First-principles data

Compound & Space group & Method & Plasma frequency [eV] & Rms Fermi velocity [×10⁵ m/s] & Resistivity times mean free path [×10⁻¹⁶ Ω m²] & Lowest plasma frequency [eV] & Highest plasma frequency [eV] & Resistivity times mean free path along best axis [×10⁻¹⁶ Ω m²] \\
\hline
Sc3Si5 (scandium silicide) & Fdd2 & DFT-r2SCAN & 3.19 & 4.39 & 23.1 & 2.55 & 3.77 & 18.1 \\
ZrGaSn & Cmcm & DFT-r2SCAN & 4.63 & 6.05 & 14.9 & 3.89 & 5.32 & 11.3 \\
HfPd12Sn3 intermetallic & P4/mmm & DFT-r2SCAN & 2.44 & 4.34 & 37.5 & 2.13 & 2.58 & 34.1 \\
LaPd2In intermetallic & Pmma & DFT-r2SCAN & 4.20 & 6.24 & 18.0 & 3.62 & 4.84 & 14.0 \\